## F2 Lu1 Se2 Y1 in R-3m, No. 166, calcium-for-lutetium substitution (Ca_{Lu}), 1/4 substitution
DFT (PBE) results
a-axis length: 4.037 Å
lattice constant c: 26.97 Å
⟨d_NN⟩ (dopant site, 6-fold coordination): 2.899 Å
ΔV/V (per-atom volumes): 0.785 %

## WMo3Te8 in Imm2
rVV10 results
a-axis length: 3.599 Å
b-axis length: 28.45 Å
lattice constant c: 6.233 Å

## Ni2GeSi in P21/m
DFT (PBE) results
a-axis length: 5.268 Å
b-axis length: 3.424 Å
lattice constant c: 5.766 Å
mass density: 6.965 g/cm3
average nearest-neighbor distance ⟨d_NN⟩: 2.317 Å
β (conventional cell): 90.05 degrees

## Co1 Cu1 Ni1 in C2/m, No. 12
DFT (PBEsol) results
a-axis length: 12.85 Å
b-axis length: 2.450 Å
lattice constant c: 4.302 Å
mass density: 9.386 g/cm3
average nearest-neighbor distance ⟨d_NN⟩: 2.405 Å
β (conventional cell): 108.8 degrees

## hexagonal molybdenum ditelluride, tungsten-for-molybdenum substitution (W_{Mo}), 1-in-8 doping, with +1% equibiaxial strain parallel to (0001)
rev-vdW-DF2 results
a-axis length: 3.570 Å
lattice constant c: 13.99 Å
⟨d_NN⟩ (dopant site, 6-fold coordination): 2.741 Å
ΔV/V (per-atom volumes): 0.020 %

## YNbO4 (yttrium niobate) in P2/c, No. 13
r2SCAN meta-GGA results
a-axis length: 5.107 Å
b-axis length: 5.431 Å
lattice constant c: 5.312 Å

## Ge1 In2 O7 Si1 in Cm, No. 8, nitrogen-for-oxygen substitution (N_{O}) (site 5 of 5), 1/21 substitution
DFT (PBEsol) results
a-axis length: 6.653 Å
b-axis length: 8.809 Å
lattice constant c: 4.865 Å
avg. dopant–NN distance: 1.729 Å
ΔV/V (per-atom volumes): 1.426 %

## 3C-SiC in F-43m, Al substituting for Si, 1 in 27
DFT-LDA results
a-axis length: 4.349 Å
⟨d_NN⟩ (dopant site, 4-fold coordination): 1.966 Å
ΔV/V (per-atom volumes): 0.598 %

## ordered Ga0.5Al0.5Sb in P-4m2, No. 115, zinc-for-gallium substitution (Zn_{Ga}), 1/8 substitution
DFT-LDA results
a-axis length: 4.304 Å
lattice constant c: 6.089 Å
⟨d_NN⟩ (dopant site, 4-fold coordination): 2.586 Å
ΔV/V (per-atom volumes): -0.394 %

## rock-salt indium phosphide
DFT (PBEsol) results
a-axis length: 5.451 Å
mass density: 5.980 g/cm3
average nearest-neighbor distance ⟨d_NN⟩: 2.725 Å
shortest interatomic distance: 2.725 Å
experimental value: InP (F-43m): density = 4.784 g/cm³

## As11 Nb16 P4 Se1 in C2, No. 5
DFT (PBE) results
a-axis length: 10.91 Å
b-axis length: 11.68 Å
lattice constant c: 9.734 Å

## Ge6SiC in P3m1, Ga substituting for Si, 1 in 4
DFT (PBE) results
a-axis length: 3.853 Å
lattice constant c: 12.78 Å
⟨d_NN⟩ (dopant site, 4-fold coordination): 2.405 Å
ΔV/V (per-atom volumes): 0.421 %